First-principles data

With GGA-PBEsol, we obtain for NiAu3 (P4/mmm) (-3% biaxial strain in the (001) plane) a D(E) averaged from about 0.2 eV below to about 0.2 eV above E$_F$ of 0.609 states/eV per atom, a mean carrier speed at the Fermi energy of 5.177 10⁵ m/s, a total energy per atom referenced to zero strain of 5.581 meV/atom and an average in-plane stress (tensile positive) of -2.002 GPa.
Calculations on TaTiGe$_2$ (tantalum titanium germanide) (#10) with r2SCAN+SOC yield a D(E) averaged from about 0.2 eV below to about 0.2 eV above E$_F$ of 0.467 states/eV per atom and a mean carrier speed at the Fermi energy of 4.922 10⁵ m/s.
With HSE, we obtain for BeZn$_3$Te$_4$ (beryllium zinc telluride) (#121) ((001)-plane biaxial strain: -2%) a computed E$_g$ (direct) of 2.780 eV.
With ωB97X, we obtain for Sr$_3$STe$_2$ (#164) (using the Ba$_3$STe$_2$ cell parameters) a computed band gap E$_g$ of 6.98 eV.
Calculations on Hg$_3$Mg$_5$S$_5$Se$_3$ (#156) with HSE yield a computed band gap E$_g$ of 1.15 eV.
Calculations on VPt3 (Pm-3m) (-1% uniaxial strain along [111]) with r²SCAN (remark: without LO-TO splitting) yield an ω$_{max}$(Γ) of 196 cm^-1.
With LDA, we obtain for RbCO3 (R-3c) a Voigt–Reuss–Hill shear modulus of 5.07 GPa, an E$_{Hill}$ of 13.82 GPa, a C$_{11}$ of 38.10 GPa, a C$_{12}$ of 18.72 GPa, a C$_{13}$ of 18.49 GPa and a C$_{33}$ of 14.36 GPa.
With r²SCAN, we obtain for MgSnGe2O6 (R3) a directional harmonic mean hole mass ⟨1/m$_h$*⟩⁻¹ of 0.858 mₑ.
With r²SCAN, we obtain for the Sc-Zr-Al compound ScZrAl (#129) a c-axis resistivity–mean free path product of 42.77 10⁻¹⁶ Ω m².
With r²SCAN, we obtain for Ti5Al (Cmmm) (remark: doubtful) an electron-phonon resistivity at 300 K of 99.1 uOhm cm.
Calculations on CsSbTeO$_6$ (#149) with HSE (remark: doubtful: it includes the strain energy of another functional's geometry) yield a formation energy from the elements of -1.42 eV per atom.
Experimentally, unstrained ZnS (phase not stated) has a band gap of 3.6 eV (300 K). With DSH, we obtain for 15R-zinc monosulfide (-4.5% strain applied along the [1-100] axis) a computed band gap E$_g$ of 3.90 eV.
With BEEF-vdW, we obtain for Mg$_2$AgAlSe$_4$ (magnesium silver aluminum selenide) (#121) (remark: without LO-TO splitting) an ω$_{max}$(Γ) of 341 cm^-1.
With GGA-PBEsol, we obtain for the Mn-Fe-Pt compound Mn$_2$FePt$_9$ (#164) a formation energy from the elements of -0.27 eV per atom.
With r2SCAN+D3(BJ), we obtain for Na2LiMoF6 (Fm-3m) (remark: doubtful) a directional harmonic mean hole mass ⟨1/m$_h$*⟩⁻¹ of 5.330 mₑ.
With PET-OMat-S (machine-learned potential), we obtain for HfMnAu4 (C2/m) a Voigt–Reuss–Hill shear modulus of 43.64 GPa, an E$_{Hill}$ of 118.2 GPa, a Voigt-Reuss-Hill Poisson ratio ν$_{VRH}$ of 0.354, a polycrystalline longitudinal elastic wave velocity v$_l$ of 3.488 km/s, a shear sound speed (polycrystalline) of 1.659 km/s and an elastic Debye temperature θ$_D$ of 212.7 K.